{"formula": "monoclinic C4H14Cl2NO8Sm", "sg": "P21, #4", "xc": "r2SCAN+rVV10", "shear elastic modulus [GPa]": 10.2, "E [GPa]": 26.9, "negative ratio of transverse to axial strain": 0.32, "ρ_calc [g/cm^3]": 2.33, "incompressibility K [GPa]": 21.6, "Ranganathan–Ostoja-Starzewski anisotropy index": 1.2}
{"formula": "hexagonal TaNb2B6 (tantalum niobium boride)", "sg": "P6/mmm, #191", "xc": "r2SCAN", "shear elastic modulus [GPa]": 213, "E [GPa]": 518, "negative ratio of transverse to axial strain": 0.21, "ρ_calc [g/cm^3]": 8.66, "incompressibility K [GPa]": 301, "Ranganathan–Ostoja-Starzewski anisotropy index": 0.25}
{"formula": "rhombohedral Ti6CBi", "sg": "R-3m, #166", "xc": "r2SCAN", "shear elastic modulus [GPa]": 75.7, "E [GPa]": 190, "negative ratio of transverse to axial strain": 0.25, "ρ_calc [g/cm^3]": 6.28, "incompressibility K [GPa]": 128, "Ranganathan–Ostoja-Starzewski anisotropy index": 0.06}
{"formula": "cubic hafnium disulfide (HfS2)", "sg": "Fd-3m, #227", "xc": "r2SCAN", "shear elastic modulus [GPa]": 33.2, "E [GPa]": 80.9, "negative ratio of transverse to axial strain": 0.22, "ρ_calc [g/cm^3]": 5.80, "incompressibility K [GPa]": 47.9, "Ranganathan–Ostoja-Starzewski anisotropy index": 0.40, "measured": "HfS2 (P-3m1): bulk modulus 31.9 GPa; HfS2 (hexagonal, P-3m1): density 6.03 g/cm³ (theoretical density)"}
{"formula": "Sr3MgCoO6", "sg": "C2/c", "xc": "r2SCAN+U", "shear elastic modulus [GPa]": 68.4, "E [GPa]": 173, "negative ratio of transverse to axial strain": 0.27, "ρ_calc [g/cm^3]": 5.20, "incompressibility K [GPa]": 124, "Ranganathan–Ostoja-Starzewski anisotropy index": 0.40}
{"formula": "cubic Lu-Cu compound Lu6Cu23", "sg": "Fm-3m, #225", "xc": "r2SCAN", "shear elastic modulus [GPa]": 42.7, "E [GPa]": 114, "negative ratio of transverse to axial strain": 0.34, "ρ_calc [g/cm^3]": 9.91, "incompressibility K [GPa]": 118, "Ranganathan–Ostoja-Starzewski anisotropy index": 0.67}
{"formula": "trigonal ZnPdTeO6", "sg": "P-31c, #163", "xc": "r2SCAN", "shear elastic modulus [GPa]": 63.2, "E [GPa]": 166, "negative ratio of transverse to axial strain": 0.31, "ρ_calc [g/cm^3]": 6.54, "incompressibility K [GPa]": 138, "Ranganathan–Ostoja-Starzewski anisotropy index": 1.3}
{"formula": "tetragonal Ta-Cr-Fe compound Ta2CrFe", "sg": "P4/mmm, #123", "xc": "r2SCAN", "shear elastic modulus [GPa]": 94.0, "E [GPa]": 248, "negative ratio of transverse to axial strain": 0.32, "ρ_calc [g/cm^3]": 13.6, "incompressibility K [GPa]": 228, "Ranganathan–Ostoja-Starzewski anisotropy index": 0.53}